Computed values

| Compound | Space group | System | Functional | Remark | Result |
|---|---|---|---|---|---|
| hydrogenated amorphous silicon, with 10% H (modelled as H12Si108) | - | reaction Si-Si + NH3 → Si-NH2 + H-Si of one molecule with one Si-Si bond, at one 2.37 Å bond picked as typical, with the attacked Si bonded to 4 Si, and the leaving Si to 4 Si at angles of 90°, 96° and 116° to the bond | rev-vdW-DF2 on r²SCAN+rVV10 geometries | not checked against measurements; a learned potential made the glass; other bonds change too; some cells of the glass have a lower form | reactant complex energy with respect to the isolated molecule and the empty glass 1.84 eV |
| Al–As pair (neutral atoms, isolated) | - | sign convention: + for a positive As end, state: lowest found | scalar-relativistic r²SCAN | - | dipole moment at a separation of 0.2 Å -0.36 D; dipole moment at a separation of 0.25 Å -0.45 D; dipole moment at a separation of 0.3 Å 0.57 D; dipole moment at a separation of 0.35 Å -0.75 D; dipole moment at a separation of 0.4 Å 1.11 D; dipole moment at a separation of 0.45 Å 1.71 D |
| TaP | I4₁md | freestanding [100]-oriented nanowire, 0.78 nm in diameter,, periodic Ta₅P₅ cell of 10 atoms, current parallel to the wire, at 300 K | PBEsol + non-self-consistent spin-orbit coupling on rescaled r²SCAN geometries | not checked against measurements; very sensitive to the Fermi level | ballistic Landauer conductance at μ − EF = -0.2 eV 4.13 G₀; ballistic Landauer conductance at μ − EF = -0.1 eV 2.50 G₀; ballistic Landauer conductance at μ − EF = +0.1 eV 3.78 G₀; ballistic Landauer conductance at μ − EF = +0.2 eV 3.98 G₀ |
| Rh₂Si | Pnma | (102) surface, outer planes as cut: Rh/Rh/Rh/Rh at depths of 0.0/0.5/0.9/1.1 Å, axes: 5.5 × 3.9 × 7.4 Å | rev-vdW-DF2 | not checked against measurements | electron work function 4.9 eV |
| gas-phase dissociation InMe2(OPh)⁻ → InMe2 + OPh⁻ | - | - | ωB97M-V//ωB97X-D3(BJ) | not checked against measurements | D(0 K) 1.60 eV |
| melt-quenched amorphous InGaZnO₄ (quench rate 3 K/ps) | - | O atom (bonded to 1 Ga and 2 Zn at 1.80 to 1.92 Å), pristine structure from quench run 2 | r²SCAN with semicore states | such values missed their lab check; a learned potential made the glass | ¹⁷O quadrupole coupling C_Q (eQV_zz/h) 3.90 MHz |
| gaseous ZnCl(NH2)⁻ | - | doublet, anion of: amidochlorozinc | ωB97X-D3(BJ) | - | net atomic charge of zinc in the Hirshfeld scheme -0.03 e; net atomic charge of chlorine in the Hirshfeld scheme -0.54 e; amido ligand charge (Hirshfeld) -0.43 e; Hirshfeld spin population on the Zn atom 0.81; Hirshfeld spin population on the Cl atom 0.08; amido ligand spin population (Hirshfeld) 0.12 |
| gaseous IrBr2⁺ | - | quintet, cation of: iridium dibromide | ωB97X-D3(BJ) | a ground state's spin is unsure | net atomic charge of iridium in the Hirshfeld scheme 0.64 e; net charge on each Br atom from Hirshfeld population analysis 0.18 e; Hirshfeld spin population on the Ir atom 2.85; Hirshfeld spin population per Br atom 0.57 |